Simulation summary

Q: What does r2SCAN+DMFT at 600 K with a fixed double counting give for Ti4VGe3 (space group P-31m) (double counting: fixed, bands: r2scan, kelvin: 600)?
A: The magnetic ions' share of the states at the poorer edge of the gap by DMFT, taken as 0 if there is no gap or a wide band sets it is 0.00 %.

Q: What does r2SCAN+DMFT at 600 K with a fixed double counting give for Ti4Zn2O (space group Fd-3m)?
A: The magnetic ions' share of the states at the poorer edge of the gap by DMFT, taken as 0 if there is no gap or a wide band sets it is 0.00 %.

Q: What does PBEsol+DMFT at 600 K with a fixed double counting give for ZrTiMo (space group Imma)?
A: The magnetic ions' share of the states at the poorer edge of the gap by DMFT, taken as 0 if there is no gap or a wide band sets it is 0.00 %.

Q: What does r2SCAN+DMFT at 600 K with U = 8.5 eV, J = 0.93 eV and a fixed double counting give for Pd3B (space group Pnma) (u: 8.5, j: 0.93, double counting: fixed, bands: r2scan, kelvin: 600)?
A: The magnetic ions' share of the states at the poorer edge of the gap by DMFT, taken as 0 if there is no gap or a wide band sets it is 0.00 %.

Q: What does r2SCAN+DMFT at 600 K with a fixed double counting give for Ta2WRe (space group Fm-3m)?
A: The magnetic ions' share of the states at the poorer edge of the gap by DMFT, taken as 0 if there is no gap or a wide band sets it is 0.00 %.

Q: What does PBEsol+DMFT at 600 K with a fixed double counting give for Cu2Sb-type MnAlGe?
A: The magnetic ions' share of the states at the poorer edge of the gap by DMFT, taken as 0 if there is no gap or a wide band sets it is 0.00 % and the mean lasting moment of the Mn atoms by DMFT is 2.15 μB.

Task: estimate the PBEsol+DMFT at 600 K with U = 5.1 eV and a fixed double counting result for TaCo2Pd (space group R-3m) (u: 5.1, double counting: fixed, kelvin: 600).
Answer: magnetic ions' share of the states at the poorer edge of the gap by DMFT, taken as 0 if there is no gap or a wide band sets it 0.00 %

Task: estimate the PBEsol+DMFT at 600 K with a fixed double counting result for Ca3Pd20Ge6 (space group Fm-3m).
Answer: magnetic ions' share of the states at the poorer edge of the gap by DMFT, taken as 0 if there is no gap or a wide band sets it 0.00 %